Crystal & Space group & Theory & Result \\
\hline
Th$_5$Ge$_4$As & I4/m, #87 & r²SCAN & occupied Ge 4p band centre relative to E$_F$ -1.71 eV; occupation n_4s per As atom 1.5; occupied As 4s band centre relative to E$_F$ -10.75 eV; occupation n_4p per As atom 3.7; occupied As 4p band centre relative to E$_F$ -2.86 eV \\
Am$_2$Se$_2$S & Cmcm, #63 & r²SCAN+rVV10 & occupied S 3p band centre relative to E$_F$ -2.92 eV \\
Cu$_2$InSe$_2$S & Cc, #9 & r²SCAN & occupied Se 4p band centre relative to E$_F$ -3.26 eV; occupation n_3p per S atom 4.7; occupied S 3p band centre relative to E$_F$ -3.87 eV \\
MnSnVSe3 & Cmcm & r²SCAN & occupied V 3d band centre relative to E$_F$ -1.40 eV; occupation n_4p per Se atom 4.7; occupied Se 4p band centre relative to E$_F$ -3.20 eV \\
Hf4InC3 & P63/mmc & r²SCAN & occupied C 2p band centre relative to E$_F$ -3.42 eV \\
La3SbSe2 & Immm & r²SCAN+rVV10 & occupied Sb 5p band centre relative to E$_F$ -2.57 eV; occupation n_4p per Se atom 4.5; occupied Se 4p band centre relative to E$_F$ -4.33 eV \\
uranium chromium phosphide U$_2$Cr$_{30}$P$_{19}$ & P-6, #174 & r²SCAN & occupied P 3p band centre relative to E$_F$ -4.74 eV \\
V4SiTe8 & F-43m & r²SCAN+rVV10 & occupied Te 5p band centre relative to E$_F$ -3.03 eV \\
Sc4InSiC2 & P-6m2 & r²SCAN & occupied Si 3p band centre relative to E$_F$ -2.00 eV; occupation n_2p per C atom 3.5; occupied C 2p band centre relative to E$_F$ -1.90 eV \\
La$_6$Ge$_2$SiSe$_3$ & C2/m, #12 & r²SCAN+rVV10 & occupied Ge 4p band centre relative to E$_F$ -0.80 eV; occupation n_3p per Si atom 3.1; occupied Si 3p band centre relative to E$_F$ -0.79 eV; occupation n_4p per Se atom 4.6; occupied Se 4p band centre relative to E$_F$ -3.41 eV \\
Tl$_3$CrSb$_2$Te$_6$ & C2/m, #12 & r²SCAN+rVV10 & occupied Sb 5s band centre relative to E$_F$ -9.02 eV; occupation n_5p per Sb atom 2.7; occupation n_5s per Te atom 1.8; occupied Te 5s band centre relative to E$_F$ -11.38 eV; occupation n_5p per Te atom 4.3; occupied Te 5p band centre relative to E$_F$ -2.85 eV \\
Eu$_4$P$_2$I$_3$ & P-3m1, #164 & r²SCAN+rVV10 & occupied I 5p band centre relative to E$_F$ -3.44 eV \\